* In5AlP5As (Pm): DFT (r2SCAN) unit-cell parameter a 7.182 Å, cell length b 4.146 Å, c 10.16 Å